{"compound": "MgBe3Se3Te", "space_group": "Pmm2", "method": "PBEsol", "polycrystalline shear wave velocity [km/s]": 2.813, "θD from the mean sound velocity [K]": 342.2}
{"compound": "ordered Cd0.5Zn0.5S0.75Se0.25", "space_group": "Amm2", "method": "PBEsol", "polycrystalline shear wave velocity [km/s]": 2.186, "θD from the mean sound velocity [K]": 258.5}
{"compound": "ordered Rb0.25K0.5Na0.25I", "space_group": "P2/m", "method": "HSE06", "polycrystalline shear wave velocity [km/s]": 1.361, "θD from the mean sound velocity [K]": 127.5}
{"compound": "Hf3Al2B4", "space_group": "R32", "method": "PBEsol", "polycrystalline shear wave velocity [km/s]": 3.705, "θD from the mean sound velocity [K]": 529.4}
{"compound": "ordered Sc0.5Ga0.5YN2", "space_group": "Cmmm", "method": "PBEsol", "polycrystalline shear wave velocity [km/s]": 4.266, "θD from the mean sound velocity [K]": 604.9}
{"compound": "MgZnPt2O6", "space_group": "R3", "method": "MACE-MPA-0 (machine-learned potential)", "polycrystalline shear wave velocity [km/s]": 2.725, "θD from the mean sound velocity [K]": 410.4}
{"compound": "BaLuCuSe3", "space_group": "Cmcm", "method": "PBEsol", "polycrystalline shear wave velocity [km/s]": 2.045, "θD from the mean sound velocity [K]": 234.4}
{"compound": "Al2Ga3N3O3", "space_group": "Pmm2", "method": "PBEsol", "polycrystalline shear wave velocity [km/s]": 3.349, "θD from the mean sound velocity [K]": 488.3}
{"compound": "CaAu2GeS4", "space_group": "I222", "method": "HSE06", "polycrystalline shear wave velocity [km/s]": 1.216, "θD from the mean sound velocity [K]": 137.5}
{"compound": "CsTlSe", "space_group": "C2/m", "method": "PBEsol", "polycrystalline shear wave velocity [km/s]": 0.797, "θD from the mean sound velocity [K]": 78.51}
{"compound": "Sn2PbGe3Te6", "space_group": "P1", "method": "PBEsol", "polycrystalline shear wave velocity [km/s]": 1.871, "θD from the mean sound velocity [K]": 200.9}
{"compound": "WPt", "space_group": "Pmma", "method": "PBEsol", "polycrystalline shear wave velocity [km/s]": 2.816, "θD from the mean sound velocity [K]": 378.5}
{"compound": "AcAg2BSe2S2", "space_group": "C2", "method": "PBEsol", "polycrystalline shear wave velocity [km/s]": 1.929, "θD from the mean sound velocity [K]": 234.9}
{"compound": "ordered Cd0.25Hg0.75Te0.75Se0.25", "space_group": "Cm", "method": "PBEsol", "polycrystalline shear wave velocity [km/s]": 1.379, "θD from the mean sound velocity [K]": 144.2}
{"compound": "InGa6P7", "space_group": "R3m", "method": "PBEsol", "polycrystalline shear wave velocity [km/s]": 3.373, "θD from the mean sound velocity [K]": 405.2}
{"compound": "IrSiS", "space_group": "P21/c", "method": "PBEsol", "polycrystalline shear wave velocity [km/s]": 3.349, "θD from the mean sound velocity [K]": 443.4}
{"compound": "Ti4Pt4Pb3Si", "space_group": "Amm2", "method": "PBEsol", "polycrystalline shear wave velocity [km/s]": 2.136, "θD from the mean sound velocity [K]": 265.5}
{"compound": "K2TeS2", "space_group": "Cmc21", "method": "PBEsol", "polycrystalline shear wave velocity [km/s]": 1.972, "θD from the mean sound velocity [K]": 215.2}
{"compound": "ordered Sc0.4Ga0.6N", "space_group": "Imm2", "method": "PBEsol", "polycrystalline shear wave velocity [km/s]": 3.615, "θD from the mean sound velocity [K]": 520.5}
{"compound": "Zn2Ga2Sn2BiSb5", "space_group": "C2", "method": "PET-OMat-S (machine-learned potential)", "polycrystalline shear wave velocity [km/s]": 1.900, "θD from the mean sound velocity [K]": 197.5}
{"compound": "Al3P2As", "space_group": "I-4m2", "method": "LDA", "polycrystalline shear wave velocity [km/s]": 4.024, "θD from the mean sound velocity [K]": 484.8}
{"compound": "ordered Ba0.75Sr0.25C2", "space_group": "C2", "method": "PBEsol", "polycrystalline shear wave velocity [km/s]": 1.640, "θD from the mean sound velocity [K]": 198.4}
{"compound": "Mg3Te2Se", "space_group": "Immm", "method": "PBEsol+D3(BJ)", "polycrystalline shear wave velocity [km/s]": 2.856, "θD from the mean sound velocity [K]": 331.6}
{"compound": "Ni3In2Sn", "space_group": "R32", "method": "PBEsol", "polycrystalline shear wave velocity [km/s]": 2.024, "θD from the mean sound velocity [K]": 264.3}
{"compound": "ordered In0.2Al0.8P0.4Sb0.6", "space_group": "Cm", "method": "PET-OMat-S (machine-learned potential)", "polycrystalline shear wave velocity [km/s]": 2.755, "θD from the mean sound velocity [K]": 304.4}
{"compound": "ordered Sc0.8Ga0.2N", "space_group": "Immm", "method": "r2SCAN", "polycrystalline shear wave velocity [km/s]": 5.536, "θD from the mean sound velocity [K]": 817.4}
{"compound": "lutetium digermanate", "space_group": "C2/m", "method": "HISS", "polycrystalline shear wave velocity [km/s]": 2.985, "θD from the mean sound velocity [K]": 418.1}
{"compound": "ZrRhPdAu", "space_group": "Pmmm", "method": "PBEsol", "polycrystalline shear wave velocity [km/s]": 2.732, "θD from the mean sound velocity [K]": 360.9}
{"compound": "Sc2RuIr", "space_group": "P4/mmm", "method": "PET-OMAD-S (machine-learned potential)", "polycrystalline shear wave velocity [km/s]": 2.688, "θD from the mean sound velocity [K]": 354.9}
{"compound": "Ca4Mg2Te5S", "space_group": "C2/m", "method": "HSE06", "polycrystalline shear wave velocity [km/s]": 2.548, "θD from the mean sound velocity [K]": 273.9}
{"compound": "Li2SiSe2S", "space_group": "Cc", "method": "SevenNet-l3i5 (machine-learned potential)", "polycrystalline shear wave velocity [km/s]": 2.114, "θD from the mean sound velocity [K]": 249.3}
{"compound": "SrCaSn3O8", "space_group": "Cm", "method": "MACE-MPA-0 (machine-learned potential)", "polycrystalline shear wave velocity [km/s]": 2.868, "θD from the mean sound velocity [K]": 388.3}